Calculated properties

Crystal & Case & Functional & Remark & log₁₀(r(Cu(111))/r(hydroxylated Si$_{3}$N$_{4}$)), T = 350 °C \\
\hline
bare Cu(111) versus β-Si3N4(0001) with 6.0 OH and 6.0 NH per nm² & initial uptake of HfCl4 after the inhibitor acetic acid (100 Pa; a full layer wherever it stays), precursor at 10 Pa & transition-state theory on r²SCAN+rVV10 (no better than guessing on published processes) & this method missed its lab check on sticking probabilities; first steps on ideal surfaces, not a film's selectivity; the slab has a lower form; this approach missed its lab check on selectivity; uptake on Cu(111) is rough; uptake on hydroxylated Si3N4 may be too low & 6.2 \\